We ran r2SCAN meta-GGA on an O atom (bonded to 3 In; to 4 In without the defect; 2.85 Å from the defect) at an O vacancy (charge +2; the missing O was bonded to 4 In; nearest metals In at 2.4 Å, In at 2.5 Å, In at 2.6 Å, In at 3.1 Å and In at 3.2 Å) in amorphous In-Ga-O with In:Ga = 3:1 (remark: not checked against measurements; a learned potential made the glass; includes a lasting rearrangement of the glass; without the cell's charged background, about 0.2 eV higher per unit of positive charge; with the core hole its sign may differ) and found that its O 1s binding energy shift without final-state effects, relative to the O average in the defect-free film is 0.09 eV and its ΔEB(O 1s, initial state) with respect to the same site in the defect-free cell is -0.33 eV.
We ran r2SCAN meta-GGA on an O atom (bonded to 1 In, 1 Ga and 2 Zn; 3.61 Å from the defect) at an O vacancy holding two H (charge +2; as one H on metal and a hydroxyl; the missing O was bonded to 1 In, 1 Ga and 2 Zn; nearest metals Ga at 1.8 Å, In at 2.1 Å, Zn at 2.4 Å, Zn at 2.5 Å and In at 3.5 Å) in a-InGaZnO₄ cooled at a rate of 270 × 10¹² K/s (remark: not checked against measurements; a learned potential made the glass; without the cell's charged background, about 0.2 eV higher per unit of positive charge; with the core hole its sign may differ) and found that its O 1s binding energy shift without final-state effects, relative to the O average in the defect-free film is -0.48 eV and its ΔEB(O 1s, initial state) with respect to the same site in the defect-free cell is 0.04 eV.
We ran r2SCAN meta-GGA on an O atom (bonded to 2 Ga and 1 Zn; 3.36 Å from the defect) at an O vacancy holding one H (charge +1; as H on metal; the missing O was bonded to 1 Ga and 3 Zn; nearest metals Zn at 1.7 Å, Zn at 1.9 Å, Zn at 2.1 Å, Ga at 2.7 Å and In at 3.5 Å) in amorphous In-Ga-Zn oxide (In:Ga:Zn = 1:2:1) (remark: not checked against measurements; a learned potential made the glass; without the cell's charged background, about 0.2 eV higher per unit of positive charge; with the core hole its sign may differ) and found that its O 1s binding energy shift without final-state effects, relative to the O average in the defect-free film is 0.27 eV and its ΔEB(O 1s, initial state) with respect to the same site in the defect-free cell is -0.09 eV.
When an O atom (bonded to 1 In and 3 Ga; to 1 In and 2 Ga without the defect; 2.84 Å from the defect) at interstitial H (charge -1; as H on metal; nearest metals Ga at 1.6 Å, Ga at 1.7 Å, Ga at 2.9 Å, Ga at 3.1 Å and Ga at 3.2 Å) in non-crystalline In–Ga–Zn oxide with [In]:[Ga]:[Zn] = 1:4:1 is calculated with r2SCAN meta-GGA (remark: not checked against measurements; a learned potential made the glass; usually not the lowest form at this charge; without the cell's charged background, about 0.2 eV higher per unit of positive charge; with the core hole its sign may differ), the O 1s binding energy shift without final-state effects, relative to the O average in the defect-free film is 0.14 eV and the ΔEB(O 1s, initial state) with respect to the same site in the defect-free cell is 0.23 eV.
We ran r2SCAN meta-GGA on an O atom (bonded to 2 In and 2 Zn; 3.07 Å from the defect) at an O vacancy (charge 0; the missing O was bonded to 2 In, 1 Ga and 1 Zn; nearest metals Ga at 1.5 Å, In at 1.9 Å, Zn at 2.0 Å, In at 2.6 Å and Ga at 3.0 Å) in non-crystalline In–Ga–Zn oxide with [In]:[Ga]:[Zn] = 3:1:2 (remark: not checked against measurements; a learned potential made the glass; with the core hole its sign may differ) and found that its O 1s binding energy shift without final-state effects, relative to the O average in the defect-free film is 0.23 eV and its ΔEB(O 1s, initial state) with respect to the same site in the defect-free cell is 0.04 eV.
We ran r2SCAN meta-GGA on an O atom (bonded to 2 In, 1 Ga and 1 Zn; 2.54 Å from the defect) at an O vacancy holding one H (charge -1; as H on metal; the missing O was bonded to 1 In, 1 Ga and 2 Zn; nearest metals Zn at 1.6 Å, In at 2.0 Å, In at 2.2 Å, Zn at 2.3 Å and Ga at 3.0 Å) in non-crystalline In–Ga–Zn oxide with [In]:[Ga]:[Zn] = 4:2:3 (remark: not checked against measurements; a learned potential made the glass; it may ionize in a larger cell; metals trap two of the electrons, and in HSE06 such forms are almost never as stable as charge +1; without the cell's charged background, about 0.2 eV higher per unit of positive charge; with the core hole its sign may differ) and found that its O 1s binding energy shift without final-state effects, relative to the O average in the defect-free film is 0.23 eV and its ΔEB(O 1s, initial state) with respect to the same site in the defect-free cell is 0.32 eV.
When an O atom (bonded to 4 In; 3.92 Å from the defect) at an O vacancy holding one H (charge -1; as H on metal; the missing O was bonded to 2 In and 2 Zn; nearest metals Zn at 1.9 Å, In at 2.1 Å, In at 2.1 Å, Zn at 2.5 Å and In at 3.2 Å) in non-crystalline In–Ga–Zn oxide with [In]:[Ga]:[Zn] = 5:1:6 is calculated with r2SCAN meta-GGA (remark: not checked against measurements; a learned potential made the glass; it may ionize in a larger cell; metals trap two of the electrons, and in HSE06 such forms are almost never as stable as charge +1; without the cell's charged background, about 0.2 eV higher per unit of positive charge; with the core hole its sign may differ), the O 1s binding energy shift without final-state effects, relative to the O average in the defect-free film is 0.62 eV and the ΔEB(O 1s, initial state) with respect to the same site in the defect-free cell is 0.20 eV.
When an O atom (bonded to 3 Ga; 3.20 Å from the defect) at interstitial H (charge +1; as a hydroxyl; nearest metals Ga at 2.4 Å, Ga at 2.5 Å, In at 2.6 Å, In at 2.9 Å and In at 3.1 Å) in amorphous In-Ga-O with In:Ga = 1:2 is calculated with r2SCAN meta-GGA (remark: not checked against measurements; a learned potential made the glass; without the cell's charged background, about 0.2 eV higher per unit of positive charge; with the core hole its sign may differ), the O 1s binding energy shift without final-state effects, relative to the O average in the defect-free film is 0.57 eV and the ΔEB(O 1s, initial state) with respect to the same site in the defect-free cell is 0.10 eV.